DFT results

intermetallic Al<sub>3</sub>Ta (I4/mmm, tetragonal), 0.2 at.% excess Ta, D022 structure
functional: RPBE + dilute-defect thermodynamics
remark: the same calculation in r2SCAN missed its lab check on diffusion in compounds; a lower path may exist
in-plane (⟂ c) effective diffusion activation energy at 300 °C, Ta vacancy mechanism, including formation and migration terms: 5.99 eV
effective activation energy for divacancy-mediated diffusion in the basal plane at 300 °C (formation + migration): 5.28 eV

amorphous 3:2:1 indium-gallium-zinc oxide, In atom (bonded to 5 O at 2.09 to 2.26 Å), defect-free, quenched sample 2
functional: LAK on r2SCAN geometries
remark: such values missed their lab check, which had only other elements; a learned potential made the glass
C_Q(¹¹⁵In): -175 MHz

reaction Ti(N(CH3)2)3Cp(g) + 1/2 [Al(N(CH3)2)3]2(g) + 15/2 H2(g) → TiAl(s) + 3 HN(CH3)2(g) + 3 CH3NCH2(g) + 5 CH4(g)
functional: r2SCAN+rVV10//rev-vdW-DF2
remark: this method missed its lab check, putting depositions too far uphill
electronic reaction energy ΔE<sub>r</sub>: 0.57 eV
Gibbs free energy of reaction at 200 °C and 1 bar partial pressure of each gas: -1.08 eV
Gibbs free energy of reaction at 300 °C and 1 bar partial pressure of each gas: -1.59 eV
Gibbs free energy of reaction at 400 °C and 1 bar partial pressure of each gas: -2.07 eV

H_1 on clean AlN(10-10)
functional: transition-state theory on rev-vdW-DF2 with r2SCAN+rVV10's prefactor
remark: the same calculation in r2SCAN+rVV10 missed its lab check on barriers; the prefactor is assumed, and may be tenfold off
single-path hopping rate in the second most favourable direction at 25 °C: 2.6e-12 s⁻¹
single-path hopping rate in the second most favourable direction at 100 °C: 2.6e-07 s⁻¹
single-path hopping rate in the second most favourable direction at 250 °C: 0.14 s⁻¹
single-path hopping rate in the second most favourable direction at 400 °C: 220 s⁻¹

amorphous SiO2 with 4.1 OH per nm², reaction O-H* + HfCp2Me2 → O-Hf(C5H5)2Me* + CH4 (HfCp2Me2 = bis(cyclopentadienyl)dimethylhafnium) at a full inhibitor layer of (dimethylamino)trimethylsilane (bound by SiMe3(NMe2) + H* → SiC3H9* + C2H7N; 2.8 per nm²), 1.45 nm² cell
functional: rev-vdW-DF2//r2SCAN+rVV10
remark: not checked against measurements; from a constrained structure, not a true saddle; one patch of a glass that a learned potential made; the slab has a lower form; the true top may be higher
ΔE<sub>TS</sub> (vs. separated reactants): 2.26 eV
activation barrier relative to the adsorbed state: 2.76 eV
E<sub>TS</sub>(inhibited) − E<sub>TS</sub>(uninhibited), each at its best site: 2.98 eV

gaseous Rh(C2Me2)(CO), name: (2-butyne)(carbonyl)rhodium
functional: ωB97M-V//ωB97X-D3(BJ)
remark: not checked against measurements
IE_ad: 6.77 eV

the Σ19 (532)[-111] symmetric tilt grain boundary in bcc Ta
functional: PBEsol
remark: not checked against measurements; may depend on the cell's size
work of separation of the interface: 4.76 J/m2

complexation equilibrium [Mn(H<sub>2</sub>O)<sub>6</sub>]²⁺ + C<sub>6</sub>H<sub>4</sub>O<sub>2</sub>²⁻ ⇌ [Mn(C<sub>6</sub>H<sub>4</sub>O<sub>2</sub>)(H<sub>2</sub>O)<sub>4</sub>] + 2 H<sub>2</sub>O in water, ligand, in any protonation state: catecholate
functional: r2SCAN-D4/SMD//B3LYP-D4 with no outer waters
remark: the same calculation in ωB97M-V/SMD missed its lab check; the method's mean absolute error on like measurements is 8.8 log units
log10 of the complex formation constant at 25 °C: 22.5